Simulation summary

* hexagonal gallium monophosphide(11-20), film 5.8 angstroms in thickness: GGA-PBEsol EA 4.6 eV; vs experiment: GaP (F-43m): electron affinity 3.7 eV
* Pb2SSe (space group P4/mmm), (110) surface, 9.0 Å film: PW91 EA 3.7 eV
* PbSn4Se5(100) (space group No. 139), film 4.2 angstroms in thickness: GGA-PBE EA 3.5 eV
* ordered Cd0.5Hg0.5Te(11-20) (space group No. 156), film 6.9 angstroms in thickness: PBE+D3(BJ) EA 3.4 eV
* ordered Sc0.5In0.5N, film with its surfaces parallel to the (11-20) planes, thickness ≈ 7 Å, Y substituted for the outermost Sc: r2SCAN+rVV10 EA 2.8 eV
* AlGa2N3(100) (space group No. 44), film 6.3 angstroms in thickness: r²SCAN EA 3.6 eV
* Hf2PSeSCl, 2D form: r2SCAN+rVV10 (remark: doubtful) EA 5.1 eV
* ordered In0.75Ga0.25Sb(010) (space group No. 8), film 4.6 angstroms in thickness: r²SCAN EA 3.8 eV
* ordered Cd0.5Mg0.5Cl2, 2D form: HSE06@PBE EA 3.4 eV
* In3P2Sb (space group I-4m2), (100) surface, 4.3 Å film: GGA-PBE EA 3.7 eV
* ordered Ga0.6Al0.4P(11-20) (space group No. 160), film 3.9 angstroms in thickness: r²SCAN EA 3.7 eV
* ordered GeSe0.5Te0.5(010) (space group No. 8), film 6.1 angstroms in thickness: r²SCAN EA 4.3 eV